We ran r2SCAN on the hydrogen interstitial (H_i) in rhodium aluminide (Pm-3m) and found that its point-defect relaxation volume from a 216-site supercell calculation is 4.8 Å3, its d_min(defect–Rh) is 1.63 Å and its net atomic charge of the H defect atom from Bader analysis is -0.40 e.
When interstitial Zn in diamond cubic Si (Fd-3m) (in the lowest form on its migration path) is calculated with r2SCAN (remark: this method missed its lab check), the relaxation volume of the defect with charge 0 is 9.3 Å3.
When a complex of silicon on the yttrium site and an oxygen-site vacancy (Si_Y–V_O) in cubic yttria (lowest-energy structure taken separately for each charge) is calculated with HSE06 (remark: an unsure charge correction; not checked against measurements), the V_rel (q = +3, EF = VBM) is -8.6 Å3 and the defect relaxation volume in charge state +3 at EF = E_CBM is 5.3 Å3.
We ran HSEsol on titanium on the hafnium site (Ti_Hf) in monoclinic hafnia (P2_1/c) (lowest-energy structure taken separately for each charge) (remark: not checked against measurements) and found that its V_rel (q = +1, EF = VBM) is -6.6 Å3 and its defect relaxation volume in charge state +1 at EF = E_CBM is -4.8 Å3.